Computed values

* HfTaNb2 [Fm-3m]: DFT (r2SCAN) reflectance (450 nm) 41 %, reflectance (550 nm) 40 %, reflectance (633 nm) 67 %, reflectance (650 nm) 71 %